DFT results

Compound, Space group, Case, Theory, Remark, Result, measured
AlN, "F-43m, cubic", -, CAM-B3LYP, -, calculated largest Eg near the Fermi energy 7.883 eV; calculated gap between the highest occupied and lowest unoccupied levels 7.883 eV, band gap 5.34 eV (zincblende)
B-type Y2O3, -, "cadmium-on-yttrium substitution (site 1 of 3), substituted fraction x = 1/18", r²SCAN+rVV10, -, net magnetic moment of the simulation cell (spin only) 1 Bohr magnetons; maximum site-projected spin moment 0.235 Bohr magnetons, -
(010)-oriented PuOsB4 surface, "Cmmm, orthorhombic", thickness t = 9.4 Å, DFT-HSE06, not the ground state; doubtful: it includes the strain energy of another functional's geometry, surface energy 2.7 J/m^2, -
NbSn2PtTe2Se6, "P-1, triclinic", -, r²SCAN+D3(BJ), -, electronic density of states near the Fermi level (within about 0.4 eV) 0.356 states/eV per atom, -
PtSeS, "P3m1, trigonal", -, r²SCAN+D3(BJ), -, excess enthalpy over a mechanical mixture of P-3m1 PtSe2 and P-3m1 PtS2 11.64 meV atom⁻¹, -
PtB, R-3m, "Pd substituting for Pt, 1 in 14", WC, -, electronic density of states near the Fermi level (within about 0.4 eV) 0.229 states/eV per atom, -
Zr2PdPt3Si4, "C222, orthorhombic", -, MACE-MPA-0 (machine-learned potential), -, Debye temperature (elastic) 303.3 K, -
(001)-oriented Rb2TcBr2I4 surface, "C2/m, monoclinic", thickness t = 18.9 Å, DFT-r2SCAN, -, mean nearest-neighbour distance 2.830 Å; z_max − z_min of the slab's atomic positions 16.01 Å; closest atom–atom distance 2.484 Å, -
Sc4TeSe3, "Pmmm, orthorhombic", -, DFT-PBEsol, -, electronic density of states near the Fermi level (within about 0.4 eV) 0.629 states/eV per atom, -
Ga2SnBi2, I4/mmm, "(101) surface, 11.2 Å film", DFT-HSE06, doubtful: it includes the strain energy of another functional's geometry, surface energy 0.3 J/m^2, -
(100)-oriented Nb2Ti3C5 surface, "C2/m, monoclinic", thickness t = 4.4 Å, HISS, doubtful: it includes the strain energy of another functional's geometry, surface energy 4.4 J/m^2, -
CaS2O6, -, "sodium-on-calcium substitution in a sheet, substituted fraction x = 1/4", DFT-PBEsol, -, energy of substitution 5.2 eV, -